First-principles data

With HSE06, we obtain for Zr substituting for Ta in Ta3Al (Pm-3n) (1 in 24) a substitution energy E_sub of 0.21 eV.
Calculations on Zr substituting for La in MgLaPd2Ga (I-4m2) (1 in 5) with HSE06 yield a substitution energy E_sub of 1.34 eV.
With TM, we obtain for In substituting for Ga (site 1 of 2) in Ga4Al2P3As3 (P-4m2) (1 in 16) (remark: doubtful: it includes the strain energy of another functional's geometry) a substitution energy E_sub of 0.52 eV.
Calculations on Sb_N (next to 2 Ge and 1 Hf) in HfGeN2O (Cm) (substituted fraction x = 1/14) with SCAN+rVV10 (remark: doubtful: it includes the strain energy of another functional's geometry) yield a substitution energy E_sub of 1.94 eV.
With r2SCAN+rVV10, we obtain for Sb substituting for W in TiW2NbSe8 (P-6m2) (1 in 8) a substitution energy E_sub of 3.92 eV.
With PET-OMat-S (machine-learned potential), we obtain for Cd_Pd (site 1 of 3) in Sr2Pd4InAs3 (C222) (substituted fraction x = 1/12) a substitution energy E_sub of 0.58 eV.
Calculations on Y substituting for Sb (site 1 of 2) in hexagonal GeSb4Te7 (P-3m1) (1 in 12) with r2SCAN+rVV10 (remark: doubtful) yield a substitution energy E_sub of -3.60 eV.
Calculations on Ga_Au in Pd2Au (I4/mmm) (substituted fraction x = 1/9) with PET-OMat-S (machine-learned potential) yield a substitution energy E_sub of -1.49 eV.
Calculations on Mg_V in Cu3Au-type VIr3 (substituted fraction x = 1/8) with PBEsol yield a substitution energy E_sub of 0.92 eV.
With HSE06, we obtain for As_S (next to 5 Pb and 1 Sn) in Pb4SnS5 (C2/m) (substituted fraction x = 1/15) (remark: doubtful) a substitution energy E_sub of 1.52 eV.
With r2SCAN, we obtain for Lu_Nb in A15 Nb3Ir (substituted fraction x = 1/24) (remark: doubtful) a substitution energy E_sub of 0.71 eV.
With HSE06, we obtain for F substituting for N (next to 6 Nb) in ZrNb3N4 (P-6m2) (1 in 16) a substitution energy E_sub of 2.01 eV.
With PBEsol, we obtain for Co substituting for Pt (next to 1 Mn and 11 Pt) in MnPt8 (I4/mmm) (1 in 24) a substitution energy E_sub of 0.18 eV.
With r2SCAN+rVV10+SOC, we obtain for Ta substituting for Hf in Hf2GaN (R-3m) (1 in 14) (remark: doubtful: it includes the strain energy of another functional's geometry) a substitution energy E_sub of 1.14 eV.
Calculations on Si substituting for Al (next to 6 Al, 4 Cu and 4 Rh) in RhCu2Al3 (P4/mmm) (1 in 12) with HSE06 yield a substitution energy E_sub of 1.08 eV.
Calculations on Ti_Mn in Cu3Au-type MnNi3 (substituted fraction x = 1/8) with r2SCAN+rVV10 (remark: doubtful: it includes the strain energy of another functional's geometry) yield a substitution energy E_sub of -0.76 eV.
With r2SCAN, we obtain for Pb substituting for Mg in MgMnP (P4/nmm) (1 in 8) a substitution energy E_sub of 2.15 eV.
Calculations on O_N (next to 4 Sc and 2 Zr) in Sc3ZrN4 (Cmmm) (substituted fraction x = 1/16) with TM (remark: doubtful: it includes the strain energy of another functional's geometry) yield a substitution energy E_sub of -2.16 eV.
With r2SCAN, we obtain for Fe_In (site 5 of 8) in In8PAs7 (Cm) (substituted fraction x = 1/16) a substitution energy E_sub of 1.53 eV.
Calculations on Mn_W in WMoGe2Si2 (Amm2) (substituted fraction x = 1/6) with r2SCAN yield a substitution energy E_sub of 0.80 eV.
With PET-OMat-S (machine-learned potential), we obtain for Al substituting for B in SrIr2B2 (Fddd) (1 in 12) a substitution energy E_sub of 0.50 eV.
Calculations on Hf substituting for Sc in ScGe2 (C2/c) (1 in 10) with r2SCAN+SOC (remark: doubtful: it includes the strain energy of another functional's geometry) yield a substitution energy E_sub of 0.16 eV.
Calculations on B substituting for C in HfTa2AlC2 (P63/mmc) (1 in 16) with PBEsol yield a substitution energy E_sub of 0.62 eV.
With r2SCAN, we obtain for As_Sb (site 1 of 3) in In8P5Sb3 (Pm) (substituted fraction x = 1/6) a substitution energy E_sub of -0.56 eV.
Calculations on Au_Al (site 4 of 4) in Mo3Al8 (C2/m) (substituted fraction x = 1/24) with PET-OMat-S (machine-learned potential) yield a substitution energy E_sub of 1.15 eV.
Calculations on S_O (site 3 of 3) in KFeTi2O6 (C2/c) (substituted fraction x = 1/24) with r2SCAN+rVV10 (remark: not the ground state; doubtful: it includes the strain energy of another functional's geometry) yield a substitution energy E_sub of 2.93 eV.
With HSE06, we obtain for As substituting for Ag in AgNCO (P21/m) (1 in 8) (remark: doubtful: it includes the strain energy of another functional's geometry) a substitution energy E_sub of 1.93 eV.
With PBEsol, we obtain for In_Ta in CuAl2-type Ta2Ni (I4/mcm) (substituted fraction x = 1/16) a substitution energy E_sub of 0.73 eV.
Calculations on Sn_Ta in Ta2GaC MAX phase (substituted fraction x = 1/16) with PET-OMat-S (machine-learned potential) yield a substitution energy E_sub of 4.27 eV.
With r2SCAN, we obtain for O_N (next to 1 Al and 3 Ga) in GaAlN2 (R3m) (substituted fraction x = 1/16) a substitution energy E_sub of -0.50 eV.
Calculations on S substituting for Te in MgPd7As2Te2 (I4/mmm) (1 in 4) with N12 (remark: doubtful: it includes the strain energy of another functional's geometry) yield a substitution energy E_sub of 0.98 eV.
With HSE06, we obtain for Rh_Ir in LaCuIrGe2 (I-4m2) (substituted fraction x = 1/5) a substitution energy E_sub of -0.46 eV.